With r2SCAN+rVV10, we obtain for the 121Sb Mössbauer spectrum of Rb3TlSb2 (Ibam, No. 72) an isomer shift (IS) at the Sb site relative to InSb of 0.03 mm/s, a quadrupole coupling eQV_zz at the Sb site of 13.96 mm/s, a Vzz(Sb) of -31.8 ×10²¹ V/m² and a Sb quadrupolar asymmetry parameter ηQ of 0.23.

Calculations on the 121Sb Mössbauer spectrum of Tl2TiSb2Se6 (C2/m) with r2SCAN+rVV10 yield an isomer shift (IS) at the Sb site relative to InSb of -7.06 mm/s, a quadrupole coupling eQV_zz at the Sb site of 0.41 mm/s, a Vzz(Sb) of -0.94 ×10²¹ V/m² and a Sb quadrupolar asymmetry parameter ηQ of 0.67.